First-principles data

the gas-phase reaction Ti(OtBu)4 + NH3 → Ti(NH2)(OtBu)3 + tBuOH | transition-state theory on PBE0-D3(BJ) (remark: not checked against measurements; the saddle lies below the separated products; the barrier from the reactants' complex may be much higher) | log10 of the rate per molecule in s⁻¹ under 100 Pa of the co-reactant (200 °C): -5.9 | log10 of the rate per molecule in s⁻¹ under 100 Pa of the co-reactant (300 °C): -4.6 | log10 of the rate per molecule in s⁻¹ under 100 Pa of the co-reactant (400 °C): -3.6
dissociative ionization of gas-phase ScO(OH) by electron impact to give Sc(OH)⁺ + O + 2e⁻ | PBE0-D3(BJ)//ωB97X-D3(BJ) (remark: not checked against measurements) | thermochemical threshold energy at 0 K: 12.71 eV
ZrO₂ in the monoclinic P21/c phase with cation-site fractions of 12.5% Gd and 6.25% Ge and a compensating O-site vacancy fraction of 3.12%, zero pressure, one Zr₂₆Gd₄Ge₂O₆₂ SQS | LDA | mean static permittivity (at fixed strain): 18.7 | lowest principal static permittivity (at fixed strain): 16.5 | middle principal static permittivity (at fixed strain): 19.0 | highest principal static permittivity (at fixed strain): 20.5
melt-quenched amorphous InGaZnO₄ (quench rate 270 K/ps), O atom (bonded to 1 In, 1 Ga and 1 Zn at 1.84 to 2.03 Å), melt-quench model no. 8, without defects | r2SCAN (remark: such values missed their lab check; a learned potential made the glass) | quadrupole coupling C_Q of ¹⁷O: 4.84 MHz | field-gradient asymmetry η: 0.15
Al (space group Fm$\bar{3}$m), brittle cleavage along a (111) sheet of Bi solutes occupying Al lattice sites, 3.63 Bi per nm² or 1 per 4 primitive cells of the plane, neutral cell, cut between atomic planes 2.30 Å apart | PBEsol on rescaled r2SCAN geometries (remark: not checked against measurements; the guests' form in the crystal is probably only metastable) | change in the rigid work of separation per Bi atom (from the pure crystal's): -0.90 eV | peak traction (in rigid separation, estimated at r2SCAN's peak opening): 8.48 GPa | relative change in the peak traction (from the pure crystal's, estimated at r2SCAN's peak opening): -30.2 %
wurtzite GaN (space group P63mc), interstitial Au | HSE06 (remark: a lower state may be missing; spin-orbit coupling matters here, and is left out; less sure for a partly filled d or f shell; the host's gap may be too narrow; this method missed its lab check) | transition level above valence band (+1/0): 3.18 eV | transition level below conduction band (+1/0): 0.03 eV
a-SiC:H with 42 at.% H (modeled as Si₄₀C₄₄H₆₀), reaction Si-H + H2O → Si-OH + H2 of one molecule with one Si-H bond, one bond (1.48 Å) selected as representative, nearest neighbors of the attacked Si: H 1.48 Å, C 1.87 Å, C 1.89 Å, C 1.90 Å, leaving H bonded to 1 Si | transition-state theory on r2SCAN+rVV10 (remark: not checked against measurements; the glass is a bond-switching model; other bonds change too; may be several orders of magnitude too high; no tunnelling or back reaction) | log10 of the rate constant in s⁻¹ (once the molecule is beside the bond, 25 °C): -32.4 | log10 of the rate per bond in s⁻¹ (in equilibrium with the gas at 1 bar, 25 °C): -34.2
atomic O adsorbed on Rh(211) precovered with 1.7 hfac per nm², 1.78 nm² cell, hfac: hexafluoroacetylacetonate | rev-vdW-DF2 (remark: this method missed its lab check on clean surfaces; the search may have missed a lower arrangement of the layer) | formation energy (against H2O(g) and H2(g)): 0.12 eV
W(110) + 0.9 F nm⁻² (terrace), etch step *WF4 + *F → WF5(g) (the W is an adatom, and takes F from the terrace), 1.13 nm^2 surface supercell | r2SCAN+rVV10 (remark: not checked against measurements; a higher saddle may lie on the way) | activation barrier: 0.81 eV | reverse barrier (from an intermediate): 0.19 eV
bcc Mo(110) / Al-terminated θ-CuAl2(110) junction, bottom layer named first, 15:5 surface-cell coincidence, residual strain ≤ 2.8%, close-packed rows at 2° to those of the preceding crystal | PBEsol + Landauer transport (remark: the same calculation in r2SCAN missed its lab check on sharp joins of pure metals; an idealized interface) | specific resistance: 1.18 fΩ m² | mean electron reflection probability (incident from the lower Mo): 61.5 % | mean electron reflection probability (incident from the upper CuAl2): 48.4 % | Landauer conductance per area: 0.4660 ×10¹⁵ S/m²
gaseous SnMe2(NH2)2, name: diamidodimethyltin | ωB97M-V without VV10//ωB97X-D3(BJ) (remark: not checked against measurements) | mean static electronic polarizability: 12.5 Å³
gas-phase reaction SiHCl₃ + HN(CH₃)₂ → SiCl₃N(CH₃)₂ + H₂ | ωB97X-D3(BJ) | Si-H distance (reacting bond in the first reactant): 1.47 Å | Si-H Mayer bond order (reacting bond in the first reactant): 0.94 | Hirshfeld charge on the Si in the first reactant: 0.35 e | H-N distance (reacting bond in the second reactant): 1.01 Å | H-N Mayer bond order (reacting bond in the second reactant): 0.98
scission of chemisorbed SiH₃ into adsorbed SiH₂ and adsorbed H on CsCl-type RuSi(110) with Ru/Si termination | r2SCAN+rVV10//rev-vdW-DF2 (remark: the same calculation in rev-vdW-DF2 missed its lab check) | activation barrier from the adsorbed reactant: 0.72 eV
gaseous Ti(O)H2⁻, doublet, anion of: dihydridooxotitanium | ωB97X-D3(BJ) | Hirshfeld charge on the Ti atom: 0.11 e | Hirshfeld charge on the O atom: -0.56 e | Hirshfeld charge on each H atom: -0.27 e | Hirshfeld spin population on the Ti atom: 1.02 | Hirshfeld spin population on the O atom: -0.03 | Hirshfeld spin population on each H atom: 0.00
V_O with added H near the a-HfO₂/a-In₃GaZn₂O₈ interface, d_int = 5.1 Å (in a-HfO₂, from interface #1) | HSE06 (remark: one site in one model; the defect moves or rebonds away from this site; a lower structure may be missing; the passivant doesn't stay bonded at the defect; not checked against measurements) | binding energy (positive if bound) relative to a free H atom (Fermi level at the VBM of amorphous In3GaZn2O8): 4.78 eV | binding energy (positive if bound) relative to a free H atom (Fermi level at mid-gap of amorphous In3GaZn2O8): 3.64 eV | binding energy (positive if bound) relative to a free H atom (Fermi level at the CBM of amorphous In3GaZn2O8): 2.51 eV
CHC-covered Al/Rh-terminated RhAl(110), cell cross-section 1.01 nm^2 | optB88-vdW//rev-vdW-DF2 (remark: not checked against measurements) | mean formation energy per adsorbate (8.9 per nm², against CH4(g) and H2(g)): 3.93 eV | mean formation energy per adsorbate (11.9 per nm², against CH4(g) and H2(g)): 4.34 eV
gaseous TaBr2⁻, triplet, anion of: tantalum dibromide | ωB97X-D3(BJ) (remark: a ground state's spin is unsure) | zero-point energy: 0.033 eV
monoclinic (P21/c) ZrO2 with uncompensated vacancies on 3.12% of the O sites, stress-free, Zr32O62 cell | r2SCAN+rVV10 (remark: not checked against measurements) | mean static permittivity (at fixed strain): 20.1 | mean optical permittivity: 5.50 | lowest principal static permittivity (at fixed strain): 16.3 | middle principal static permittivity (at fixed strain): 21.2 | highest principal static permittivity (at fixed strain): 22.9
HfAl intermetallic (space group Cmcm), random substitution of aluminum by hafnium, 6.2 defects per 100 lattice sites, i.e. 12% of the Al sublattice | PBEsol | shortest distance from Al to the nearest Al: 2.58 Å | shortest distance from Al to the nearest Hf: 2.72 Å | shortest distance from Hf to the nearest Hf: 2.77 Å
gaseous Ir(acac)(C4H6), name: (acetylacetonato)(butadiene)iridium | r2SCAN-D4//ωB97X-D3(BJ) (remark: not checked against measurements) | vertical ionization energy: 7.10 eV | adiabatic ionization energy: 6.89 eV | adiabatic electron affinity: 0.33 eV | anion vertical detachment energy: 0.49 eV
monoclinic (P21/c) Hf0.5Zr0.5O2, clamped to the polar phase's (111) plane at +3% biaxial strain, in its own lowest orientation, one quasi-random Hf16Zr16O64 cell | r2SCAN+rVV10 | mean Bader charge of Hf: 2.72 e | mean Bader charge of Zr: 2.68 e | mean Bader charge of O: -1.35 e
Mo (space group Im3̄m), surface step with line direction [11̄1] on the (110) plane, one atomic layer in height, derived from (3 2 1̄) without reconstruction, steps separated by terraces of width 6.4 Å | RPBE on rescaled PBEsol geometries (remark: such dipoles came out smaller than the few measured ones) | step dipole moment per period (positive if it lowers the work function): 0.177 D
interstitial H in amorphous In-Ga-Zn oxide (In:Ga:Zn = 1:1:4), Fermi level at the conduction band minimum, against ½H2 | r2SCAN (remark: a learned potential made the glass; not checked against measurements) | standard deviation over sites of the formation energy (charge +1): 0.20 eV | standard deviation over sites of the formation energy (charge -1, counting only the hydride at -1): 0.29 eV
gaseous AsH2(NHtBu), name: (tert-butylamino)arsine | ωB97M-V without VV10//ωB97X-D3(BJ) (remark: not checked against measurements) | mean static electronic polarizability: 13.6 Å³
a-Si₃N₄ surface bearing 4.3 NH₂ groups and 4.3 NH groups per nm², reaction N-H* + Si(nPr)(OMe)3 → N-Si(nPr)(OMe)2* + MeOH (Si(nPr)(OMe)3 = trimethoxy(propyl)silane), simulation cell cross-section 1.16 nm² | r2SCAN+rVV10 (remark: one patch of a glass that a learned potential made; the slab has a lower form) | H-O distance at the transition state (a bond that the reaction forms): 1.56 Å | Si-N distance at the transition state (a bond that the reaction forms): 1.83 Å | N-H distance at the transition state (a bond that the reaction breaks): 1.06 Å | Si-O distance at the transition state (a bond that the reaction breaks): 2.54 Å | lower bound on the transition state's imaginary frequency: 123 cm-1 | zero-point correction to the transition-state energy (relative to the separated reactants): 0.04 eV
amorphous oxide with a metal composition of In:Ga:Zn = 1:3:2, Zn atom (neighbours O at 2.01, 2.01, 2.09, 2.10 and 2.21 Å; nearest metal Ga at 2.88 Å; 2.74 Å from the defect) at an O vacancy (charge +2; the missing O was bonded to 2 In and 1 Zn; nearest metals In at 2.2 Å, In at 2.5 Å, Zn at 2.7 Å, Ga at 3.4 Å and Ga at 3.5 Å) | r2SCAN ΔSCF (remark: not checked against measurements; a learned potential made the glass; includes a lasting rearrangement of the glass; without the cell's charged background, about 0.2 eV higher per unit of positive charge) | core-level Zn 2p binding-energy shift (relative to its element's mean in the defect-free film): 0.32 eV
otherwise H-covered diamond(001)-2×1, reaction H(g) + CH3* → CH2* + H2(g) (abstraction by a radical) at a surface C atom, H* on an C next to the site, 1.01 nm² cell | rev-vdW-DF2//r2SCAN+rVV10 (remark: r2SCAN+rVV10 missed its lab check on barriers) | activation barrier (from the adsorbed state): 0.16 eV | transition-state energy (relative to the separated reactants): 0.05 eV | reverse barrier (from the adsorbed products): 0.46 eV | overall barrier (largest rise from any state to a later one, desorption included): 0.16 eV
[Cu(NH₃)(OH)] in water, linear complex, total spin 0 | B3LYP-D4/C-PCM with no outer waters | highest harmonic wavenumber: 3798 cm-1
a free-standing (010) film of 4 cation layers cut from polar orthorhombic (Pca21) HfO2, polar axis c, with 2 × (O replaced by 2 F) on each face per 26 Å² cell | r2SCAN+rVV10 (remark: not checked against measurements; it may have no barrier to the lower form; only metastable) | mean bond length of F bound to 2 cations (at the face with the lower vacuum level): 2.12 Å | mean Bader charge of F bound to 2 cations (at the face with the lower vacuum level): -0.74 e | mean bond length of O bound to 4 cations (at the face with the lower vacuum level): 2.19 Å | mean Bader charge of O bound to 4 cations (at the face with the lower vacuum level): -1.33 e
atomic phosphorus adsorbed as a layer on Al/Ni-terminated NiAl(110), cell cross-section 0.94 nm^2 | r2SCAN+rVV10//rev-vdW-DF2 (remark: not checked against measurements) | mean formation energy per adsorbate (14.9 per nm², against PH3(g) and H2(g)): -0.52 eV | mean formation energy per adsorbate (17.0 per nm², against PH3(g) and H2(g)): -0.46 eV
cyclo[CH(SiH₂)CHCHCHCH](a) → cyclo[CH(SiH)CHCHCHCH](a) + H(a) step on a TaSi₂(101̄2) slab with Si termination | rev-vdW-DF2 (remark: not checked against measurements) | reaction energy (each species adsorbed separately): 0.06 eV
an isolated pair of neutral K and Co atoms, lowest electronic state found, the interaction energy over the bare nuclei's repulsion | scalar-relativistic r2SCAN (remark: not checked against measurements) | screening function (0.2 Å apart): 0.262 | screening function (0.25 Å apart): 0.204 | screening function (0.3 Å apart): 0.158 | screening function (0.35 Å apart): 0.123 | screening function (0.4 Å apart): 0.0982 | screening function (0.45 Å apart): 0.0801